Computed values

Within a mean-field microkinetic model on RPBE//rev-vdW-DF2 (worse than guessing on published processes), thermal ALD of Ru on Ru(10-15) from Ru(dmbd)(CO)3, then O2 (doses: 10 Pa for 2 s then 100 Pa for 10 s, with 5 s purges, dmbd: 2,3-dimethylbutadiene) (remark: this model missed its lab check; every site acts as a step edge in the model; the precursor already loosens a ligand as it lands; the model has no sink for the precursor's carbon, so any that stays limits growth; saturation is unsure, as dense layers rebuild the surface; near this end, growth that counts as self-limited may still rise with the dose) is found to have an ALD window lower temperature limit, 50–400 °C scan of 275 °C.
the ZrF₄-then-SiH₄ thermal ALD process for ZrSi₂ on Si-terminated ZrSi₂(021) (axes c < a < b) (doses: 10 Pa for 2 s then 100 Pa for 10 s, with 5 s purges) was studied in a mean-field microkinetic model on r²SCAN+rVV10//rev-vdW-DF2 (worse than guessing on published processes) (remark: this model missed its lab check; some by-products' volatility is assumed), where its ALD window lower temperature limit, 50–400 °C scan equals 350 °C and its upper temperature limit of the ALD window (scanned from 50 to 400 °C) equals 400 °C.